Q: What does GGA-PBEsol give for Ba3ZrTi2O9 (space group Pmm2) (-2% strain applied along the [001] axis) (remark: doubtful)?
A: The hole mass (harmonic mean over directions) is 1.252 m_e.

Task: estimate the DFT-LDA result for Rb2CsScF6 (space group I4/m) (remark: doubtful).
Answer: hole mass (harmonic mean over directions) 2.671 m_e

Q: What does GGA-PBE give for calcium wolframate (space group I41/a) (-3% biaxial strain in (001), no Poisson relaxation)?
A: The hole mass (harmonic mean over directions) is 2.067 m_e and the mean in-plane stress, positive in tension is -6.885 GPa.

Q: What does DFT-LDA give for ordered In0.25Ga0.25Al0.5N (space group Pm)?
A: The hole mass (harmonic mean over directions) is 0.574 m_e.

Q: What does GGA-PBEsol give for Ge2SiN4 (space group Cc) (-4.5% equibiaxial strain in (010)) (remark: doubtful)?
A: The hole mass (harmonic mean over directions) is 1.120 m_e and the energy relative to the unstrained cell is 66.25 meV/atom.

Q: What does vdW-DF-cx give for ordered Mg0.6Cd0.4O (space group I4/mmm) (+2.4% equibiaxial strain in (100)) (remark: doubtful)?
A: The hole mass (harmonic mean over directions) is 0.687 m_e.

Task: estimate the GGA-PBE result for BaAg2GeS4 (space group I-42m) (+3% biaxial strain in (001), no Poisson relaxation).
Answer: hole mass (harmonic mean over directions) 0.568 m_e, energy relative to the unstrained cell 15.64 meV/atom and mean in-plane stress, positive in tension 3.107 GPa

Task: estimate the GFN1-xTB (tight binding) result for ordered Sn0.2Si0.8C (space group P3m1).
Answer: hole mass (harmonic mean over directions) 1.168 m_e, shear modulus (Hill average) 121.6 GPa, Young's modulus (Hill average) 303.3 GPa, elastic constant C11 399.4 GPa and elastic constant C12 125.4 GPa

Q: What does GGA-PBE give for Sr2TiSnO6 (space group Amm2) (at the lattice parameters of Ba2TiSnO6)?
A: The hole mass (harmonic mean over directions) is 1.287 m_e.

Q: What does rev-vdW-DF2 give for ordered MoSe0.25Te1.75 (space group P3m1)?
A: The hole mass (harmonic mean over directions) is 1.472 m_e.

Task: estimate the GLLB-SC result for Ga3Al2P4As (space group Cm) (+1% uniaxial strain along [001]).
Answer: hole mass (harmonic mean over directions) 0.297 m_e

Task: estimate the PBE+D3(BJ) result for ordered W0.5Mo0.5Se2 (space group C2/m) (uniaxial ε_[010] = -4.5%, ε_⊥ = 0) (remark: doubtful).
Answer: hole mass (harmonic mean over directions) 1.013 m_e

Q: What does GGA-PBE give for ordered Ba0.5Sr0.5F2 (space group Imma) (remark: doubtful)?
A: The hole mass (harmonic mean over directions) is 4.031 m_e.

Task: estimate the r²SCAN result for M'-LuTaO4 (space group P2/c) (+2% uniaxial strain along [010]).
Answer: hole mass (harmonic mean over directions) 2.572 m_e

Q: What does DFT-LDA give for ordered Ga0.5Al0.5P0.75As0.25 (space group Cm)?
A: The hole mass (harmonic mean over directions) is 0.274 m_e.

Task: estimate the GGA-PBEsol result for ordered Mg0.25Cd0.75S0.5Se0.5 (space group P3m1).
Answer: hole mass (harmonic mean over directions) 0.327 m_e

Task: estimate the DFT-LDA result for In4Se3S (space group P3m1) (remark: doubtful: the gap is so narrow that the bands may be inverted).
Answer: hole mass (harmonic mean over directions) 0.104 m_e

Q: What does PW91 give for defect chalcopyrite cadmium gallium telluride (-2% equibiaxial strain in (100))?
A: The hole mass (harmonic mean over directions) is 0.195 m_e.

Task: estimate the GGA-PBE result for ordered Na0.5Li0.5Ge (space group C2/c) (remark: doubtful: the gap is so narrow that the bands may be inverted).
Answer: hole mass (harmonic mean over directions) 0.801 m_e

Task: estimate the rev-vdW-DF2 result for Mo2Se3Te (space group Imm2) (-3% biaxial strain in the (010) plane).
Answer: hole mass (harmonic mean over directions) 0.659 m_e, energy relative to the unstrained cell 25.38 meV/atom and mean in-plane stress, positive in tension -6.416 GPa

Task: estimate the GGA-PBE result for MgCdCu4Si2Se8 (space group Pm) (-1% biaxial strain in the (001) plane).
Answer: hole mass (harmonic mean over directions) 0.367 m_e

Q: What does DFT-LDA give for AlBNAs (space group R3m) (remark: doubtful: the gap is so narrow that the bands may be inverted)?
A: The hole mass (harmonic mean over directions) is 0.314 m_e.

Q: What does GGA-PBEsol give for NaHZnSiO4 (space group P212121) (remark: doubtful)?
A: The hole mass (harmonic mean over directions) is 2.106 m_e.

Task: estimate the DFT-LDA result for CsRbTiCl6 (space group F-43m) (remark: doubtful).
Answer: hole mass (harmonic mean over directions) 1.358 m_e